Computed values

Compound, System, Method, ⁶⁹Ga nuclear quadrupole coupling eQV_zz/h [MHz], EFG asymmetry parameter η, net spin within the atom's Voronoi cell [electrons], PAW-sphere s spin population of the atom [electrons], p-projected spin magnetization within the atom's PAW sphere [electrons]
gallium nitride, "manganese–arsenic complex (Mn(Ga)–As(N)), charge 0, spin 2, about C3v symmetry, nucleus: Ga with 4 N at 1.94 to 2.01 Å, 4.55 Å from the atom with the most spin", HSE06 hybrid DFT, 14.1, 0.00, 0.002, 0.001, 0.001